Simulation summary

formula, case, theory, remark, result
dissociative electron attachment to gas-phase YOF yielding YO⁻ + F, -, PBE0-D3(BJ)//ωB97X-D3(BJ), not checked against measurements, "Eth (thermochemical, 0 K) 4.60 eV"
the reaction NO* → N* + O* on Ru(0001), -, optB88-vdW//rev-vdW-DF2, not checked against measurements, ΔE_rxn (species adsorbed separately) -2.36 eV
elementary step MoO2Cl2* → MoOCl2* + O* on Si-covered Mo(110) with 10.7 preadsorbed Si atoms per nm², 1.12 nm² cell, rev-vdW-DF2, "this method missed its lab check on clean surfaces' barriers; an adsorbed state may be short-lived; the barrier may be too high, as the path starts above the reactants' lowest state; the saddle has no imaginary mode on a rigid slab; the surface itself rearranges", "ETS − EIS, with the adsorbed reactant as initial state 0.72 eV"
V_O defect in the interface region of Al2O3 on GaN(0001), "1.1 Å into the amorphous Al2O3 from interface 2, the N face, (000-1), of GaN against Al2O3, total charge +1, reaction: H in the O vacancy → the vacancy + H on a nearby anion", r²SCAN, one path at one site in one model; not checked against measurements, activation energy of the forward reaction 2.19 eV; reverse barrier 0.69 eV; reaction energy ΔEr (EFS − EIS) 1.50 eV